DD-RSH-CAM predicts that the Zr<sub>Al</sub> defect in AlSb (remark: spin-orbit coupling matters here, and is left out; less sure for a partly filled d or f shell; a charge may not be stable; this method missed its lab check) has a (2-/-) level relative to the valence band maximum of 1.77 eV and a (2-/-) level's depth below the conduction band minimum of 0.02 eV.
HSE06 on r²SCAN+rVV10 geometries predicts that a vacuum-separated Hf<sub>0.5</sub>Zr<sub>0.5</sub>O<sub>2</sub> (100) slab containing 6 cation planes and constructed from the nonpolar orthorhombic structure (space group Pbcn) (Miller indices referred to a 4.9 × 5.7 × 5.2 Å cell, alternating Hf and Zr planes, under -1.5% biaxial strain, clean surfaces) (remark: not checked against measurements; it may have no barrier to the lower form; only metastable) has a surface energy per unit area (mean of both faces, relative to the equally strained crystal) of 2.04 J/m², a ΔE vs. unstrained bulk m-phase (P21/c) of 709.2 meV per cation and a magnitude of the vacuum-level step across the film of 0.48 eV.
DD-RSH-CAM gives the N<sub>i</sub> defect in cubic diamond (C) (remark: a lower state may be missing; this method missed its lab check on levels) a ZPL (h⁺ capture at q = -1) of 4.13 eV, a relaxation energy for hole capture in charge state -1 of 0.04 eV, an E<sub>em</sub> (radiative h⁺ capture, initial charge -1) of 4.09 eV and a photoluminescence linewidth at room temperature for recombination of a valence-band hole with the defect in charge state -1 of 0.11 eV.
scalar-relativistic PBE0 predicts that an isolated pair of neutral Sn and Cs atoms (lowest electronic state found, relative to the separate atoms) (remark: not checked against measurements) has an interaction energy at a separation of 0.8 Å of 775.9 eV, an interaction energy at a separation of 0.9 Å of 494.5 eV, an interaction energy at a separation of 1 Å of 317.8 eV, an interaction energy at a separation of 1.1 Å of 208.9 eV, an interaction energy at a separation of 1.2 Å of 141.2 eV and an interaction energy at a separation of 1.3 Å of 97.71 eV.